DFT results

PBEsol run on VLi3O4 in I-43m, no. 217 finished: ν (Hill average) = 0.210, v_L (polycrystal) = 7.485 km s⁻¹, polycrystalline transverse sound velocity = 4.534 km s⁻¹, Debye temperature (elastic) = 736.7 K
PBEsol run on CuBaSO in Pmmm, no. 47, +1.5% strain along [001], no Poisson relaxation finished: calculated bandgap = 0.0 eV
MS-PBEl run on CoLi5SeO2 in P4/mmm, no. 123 finished: largest on-site spin moment = 1.835 μ_B
r²SCAN run on NbTaP2 in P3m1, no. 156 finished: calculated bandgap = 0.0 eV
MN12-SX run on Ir, (110) in-plane biaxial strain of +1.5% finished: electronic DOS in a window of about ±0.2 eV centered on the Fermi energy = 0.641 states/eV per atom, ⟨v_F⟩ = 10.47 10⁵ m/s
HSE06+D3(BJ) run on C3H9In in P42/n, at 4.5 GPa finished: lowest zone-center optical phonon frequency (negative if imaginary) = -136.2 cm-1
PBEsol run on Au2Mn in I4/mmm, no. 139 finished: magnetic moment = 1.3 Bohr magnetons per atom; vs lab value: saturation moment per atom 1.13 μB (tetragonal, in a saturating field, field-induced ferromagnetic state, fields up to 300 kOe, pulsed-field magnetization)
HSEsol+SOC run on Ba2Si3O8 in P21, no. 4, (001) in-plane biaxial strain of -0.75% finished: average electron effective mass = 0.45 m_0
rVV10 run on ZrVS3Se in Pm, -0.75% uniaxial strain along [010] finished: atomic volume = 21 Å³ per atom
DSH run on RbAsH4 in C2, no. 5 finished: calculated minimum direct band gap = 4.681 eV
EAM (force field) run on Ti5Cu6Al in Immm, +1.6% biaxial strain in the (010) plane (remark: doubtful: it relaxed to a cell whose proportions differ from the given one's by over 8%) finished: strain energy per atom = 0.464 meV/atom, half-trace of the in-plane stress tensor (compression negative) = 0.392 GPa
mBEEF run on PbRuBa2S6 in P4/mmm, no. 123, under an applied pressure of 4 GPa finished: magnetic moment = 0.3 Bohr magnetons per atom